## ZrSi2 by thermal ALD from ZrCl4 (first pulse) and Si3H8 (second pulse) on the Si-terminated ZrSi2(021) surface (axes c < a < b), doses: 10 Pa for 2 s then 100 Pa for 10 s, with 5 s purges
a mean-field microkinetic model on RPBE//rev-vdW-DF2 (worse than guessing on published processes) results
remark: this model missed its lab check; some by-products' volatility is assumed; no growth of ZrSi2; that may be false, as this functional puts deposition too far uphill
net Si atom uptake per ALD cycle at 400 °C: 0.00 atoms/nm²
net Zr atom uptake per ALD cycle at 400 °C: 0.00 atoms/nm²

## missing N atom near the interface of a SiO2 film on GaN(1-100), 0.5 angstroms inside the GaN from interface 1, at a site with 3 Ga and 1 Si bonds
TASK results
remark: one site in one model; includes a wider rearrangement of the stack; the carrier is trapped on other atoms nearby; the same calculation in HSE06 missed its lab check
U_eff (q = +1): 1.46 eV
U_eff (q = 0): -0.31 eV
U_eff (q = -1): 1.68 eV

## wurtzite AlN (space group P63mc), Ti on Al's site, net spin 0 μB at charge +1 and 1 μB at charge 0
HISS results
remark: such values missed their lab check
spectral width of the emission at T = 0 K (e⁻ capture, initial q = +1): 0.68 eV
0 K emission peak width (FWHM) for capture of a VBM hole by the 0 charge state: 0.66 eV

## InGaZnO4 in the amorphous state, O atom (bonded to 3 Ga; 2.55 Å from the defect) at an O vacancy with one H 2.2 Å away (charge -1; as H on metal; the missing O was bonded to 1 In, 1 Ga and 1 Zn; the metals nearest to the vacant site are In at 1.6 Å, Ga at 1.7 Å, Zn at 2.5 Å, Zn at 2.7 Å and Ga at 3.7 Å)
HSE06 on r²SCAN geometries results
remark: such values missed their lab check; a learned potential made the glass; metals trap two of the electrons, and in HSE06 such forms are almost never as stable as charge +1
nuclear quadrupole coupling constant C_Q of ¹⁷O: 5.90 MHz

## ordered Hf0.5Zr0.5O2 (space group Pc, no. 7), Y_Zr center, polar orthorhombic phase, Hf and Zr in alternate (001) planes, charge +1, spin 1, about C1 symmetry, nucleus: O with 1 Zr at 2.13 Å, 1 Hf at 2.19 Å and 1 Y at 2.38 Å, with the most spin
r²SCAN on HSE06 geometries results
remark: a lower, rearranged state exists
¹⁷O nuclear quadrupole coupling e²Qq/h: -11.3 MHz
Voronoi atomic spin population ρ: 0.678 electrons

## gas-phase ion-pair formation e⁻ + ZnCpMe → ZnMe⁺ + Cp⁻ + e⁻
CCSD(T)//ωB97X-D3(BJ) results
remark: not checked against measurements
thermochemical threshold at 0 K: 8.82 eV

## cubic yttrium(III) oxide, Si_Y center, charge 0, spin 1/2, on the Y site with 6 O at a mean 2.28 Å, about C1 symmetry, nucleus: Y with 6 O at 2.22 to 2.75 Å, 3.9 Å from the atom with the most spin
hybrid DFT (HSE06) results
remark: hardly checked against measurements for such a metal; this charge is never the stable one; the orbital term is left out, and may be large; the isotropic part lacks core polarization
smallest-magnitude principal value of the ⁸⁹Y hyperfine tensor: -61.8 MHz
yttrium-89 principal hyperfine coupling of intermediate magnitude: -63.6 MHz
largest-magnitude principal value of the ⁸⁹Y hyperfine tensor: -78.2 MHz

## α-cristobalite SiO2(101) with a single-silanol density of 4.9 nm⁻², band of the rock of CH3 bonded to Si (mixed with the antisymmetric Si-C stretch of CH3 bonded to Si; the 2nd highest in wavenumber of 3 such; 2 modes per cell) at the reacting site after the step O-H* + SiMe3(NMe2) → O-SiMe3* + HNMe2, slab model with a cell area of 1.6 nm²
r²SCAN+rVV10 results
remark: the product may have lower forms
band composition (share of the assigned motion): 53 %

## Ru(C6H6)(chd)* → Ru(cyclo[CCHCHCHCHCH])(chd)* + H* step on the (10-15) facet of Ru with a preadsorbed CO layer of 5.9 per nm², 1.69 nm² cell, chd: 1,3-cyclohexadiene
harmonic transition-state theory on optB88-vdW//rev-vdW-DF2 results
remark: the same calculation in rev-vdW-DF2 missed its lab check on clean surfaces' barriers; an adsorbate's ring lies on the surface, and has nearly left its metal; may be too fast, as any rise to the separated fragments isn't counted
log10 kf(200 °C) in s⁻¹: 7.3
log10 kf(300 °C) in s⁻¹: 8.4
log10 kf(400 °C) in s⁻¹: 9.1

## amorphous In-Ga-Zn oxide (In:Ga:Zn = 2:3:1), O atom (neighbours Ga at 1.86 Å (which has 4 O), In at 2.12 Å (6 O), In at 2.30 Å (6 O), Zn at 2.39 Å (5 O)), defect-free, quenched sample 4, 1 eV broadening, energy scale calibrated to ZnO's measured peak
LAK with a full core hole on r²SCAN geometries results
remark: not checked against measurements; a learned potential made the glass
O K-edge XANES peak height (absolute cross section, peak 1 of 4): 0.87 Mb
O K-edge XANES peak height (absolute cross section, 2nd of 4 peaks): 0.88 Mb
peak absorption cross section σ_peak at the oxygen K edge (3rd peak out of 4): 0.91 Mb
O K-edge XAS intensity at the top of peak 4 of 4 (as a cross section): 0.35 Mb

## rutile germanium oxide, Ga_Ge–Vac_O complex, charge -1, atom: Ge with 5 O at 1.91 to 1.95 Å, 1.8 Å from the defect
DFT (r2SCAN) results
remark: the vacancy's electrons may be shared out unevenly
QTAIM atomic charge of Ge in the ground state: 1.97 e
defect-induced change in the Bader charge on germanium: -0.61 e

## Zn cluster with 5 atoms on Ir(111), lowest-energy geometry found, no chemical reaction with the support
RPBE results
remark: the same calculation in r2SCAN+rVV10 missed its lab check; a larger cell may hold a lower, longer shape
detachment energy of one atom to an isolated adatom: 0.18 eV

## Ga_Hf defect near the interface between amorphous HfO2 and the amorphous In3GaZn2O8 beneath it, a-HfO2 side, 1.9 Å from interface 1, site with 8 O nearest neighbors
HISS results
remark: one site in one model; a metastable level in HSE06; the same calculation in HSE06 missed its lab check
(0/-1) charge transition level above the VBM of amorphous In3GaZn2O8: 1.24 eV

## Sb monomer at a close-packed step on W(110)
r²SCAN+rVV10 results
remark: not checked against measurements; the slab's magnetism may be an artefact
step-foot adsorption energy, E_ads = E(slab+atom) − E(slab) − E(atom): -5.374 eV

## amorphous Ga-Zn-O with Ga:Zn = 2:1, O atom (bonded to 3 Ga; 3.39 Å from the defect) at interstitial H (charge -1; as a hydroxyl; nearest metals Ga at 2.4 Å, Ga at 2.4 Å, Ga at 2.6 Å, Ga at 2.9 Å and Ga at 3.0 Å)
HSE06 on r²SCAN geometries results
remark: such values missed their lab check; a learned potential made the glass; metals trap two of the electrons; includes a lasting rearrangement of the glass
nuclear quadrupole coupling constant C_Q of ¹⁷O: 5.05 MHz

## H/Si(100)-(2×1) at 1 ML coverage (one H on each dimerized Si), band of the rock of CH3 bonded to C (mixed with the C-C stretch of CH3 bonded to C; the 3rd highest in wavenumber of 5 such; 5 modes per cell) at the reacting site after the step Si-H* + Mo(NtBu)2(NMe2)2 → Si-Mo(NtBu)2(NMe2)* + HNMe2, slab model with a cell area of 1.2 nm²
rev-vdW-DF2 results
remark: not checked against measurements; the product may have lower forms
integrated IR absorption intensity per cell, polarised along the surface normal: 0.1 km/mol

## SiCl4 adsorbed at 5.7 CO nm⁻² precoverage on the Ni-terminated δ-Ni2Si(100) surface (axes b<a<c), periodic surface cell of 1.05 square nanometres
r²SCAN+rVV10//rev-vdW-DF2 results
remark: the same calculation in rev-vdW-DF2 missed its lab check on clean surfaces; it binds differently on the clean surface
shift in adsorption energy vs. the clean surface (positive if weaker): 0.55 eV

## α-Al2O3 (space group R-3c), Pb on Al's site, charge 0, spin 1/2, about C3 symmetry, nucleus: O with 3 Al at 1.84 to 1.96 Å and 1 Pb at 2.33 Å, 2.33 Å from the atom with the most spin, mean of 3 alike
hybrid DFT (HSE06) results
integrated p spin density inside the atomic PAW sphere: 0.036 electrons

## gaseous MnCp(C2H4)(CO)2, name: dicarbonyl(cyclopentadienyl)(ethylene)manganese
ωB97M-V//ωB97X-D3(BJ) results
remark: not checked against measurements; the double hybrid and the other functionals disagree
adiabatic IE: 6.71 eV
AEA (anion consists of loosely bound fragments): 0.23 eV

## rock-salt SrO with 2 Mg for Sr in 16 formula units, one quasi-random cell, stress-free, space group Cm, pseudocubic axes a ≤ b ≤ c, single domain at 0 K and fixed strain
DFT (LDA) results
remark: not checked against measurements; seems to include a switch that may be irreversible
a-axis relative permittivity between −1 and +1 MV/cm: 65.0
P_ind at 1 MV/cm along the less polarizable of +a and −a: 3.07 μC/cm2
energy storage density (ESD) at 1 MV/cm in the stiffer of the ±a directions: 1.46 J/cm³
polarization change ΔP along a under 1 MV/cm applied in the dielectrically softer sense: 8.26 μC/cm2
stored energy density at 1 MV/cm along a (softer field polarity): 1.51 J/cm³

## Mg substituting for one Si atom at a depth of 1.9 Å in Co/Si-terminated CoSi2(110)
r²SCAN+rVV10 on rescaled rev-vdW-DF2 geometries results
remark: the same calculation in rev-vdW-DF2 missed its lab check on pure metals
E_sub (Mg replacing Si, solid Mg and Si as references): 1.56 eV
energy of the impurity at this site relative to the same kind of site 3.8 Å deep (negative means more stable here): 0.10 eV

## interstitial H near the polar-face SiO2/4H-SiC interfaces, model 3, C-face (000-1) 4H-SiC/a-SiO2 interface 2, 2.0 Å on the SiO2 side, bonded to 1 C in the +1 state and to 1 C in the -1 state
hybrid DFT (HSE06) results
remark: one site in one model; a metastable level; includes a wider rearrangement of the stack; its rebonding leaves an atom further out short of a bond; the H stays a proton, with its electrons on the stack's own atoms; its depth differs with its charge; this method missed its lab check; includes rebonding
vertical (0 → -1) level relative to the valence band maximum of 4H-SiC: 2.71 eV
ionic relaxation energy in charge state -1 after a vertical transition from charge state 0: 2.29 eV
ΔQ (0/-1): 13.4 amu^½ Å

## AlN (P63mc) with O on 1.39% of the N sites (6.7×10²⁰ cm⁻³), periodic array of neutral dopants, at the undoped r2SCAN lattice, no spin-orbit coupling
HSE06 on r²SCAN geometries results
remark: not checked against measurements; its carriers are neither clearly free nor bound
doping-induced shift of the lowest level of the split conduction band edge: -0.244 eV
spectral weight of the lowest level of the split conduction band edge: 87 %
energy shift on doping of the second-lowest component of the split conduction band minimum: 0.451 eV
spectral weight of the second-lowest sublevel of the split CBM: 10 %

## barium-doped Hf0.5Zr0.5O2 in the polar Pca2_1 phase, Ba on 3.12% of cation sites with compensating V_O on 1.56% of O sites, on a (111) polar-phase template at +1% epitaxial strain, in its own energetically favored orientation, one Zr16Hf15BaO63 quasirandom configuration
DFT (r2SCAN) results
remark: not checked against measurements
shortest pseudocubic lattice parameter: 5.077 Å
intermediate pseudocubic lattice parameter: 5.120 Å
largest of the three pseudocubic cell lengths: 5.310 Å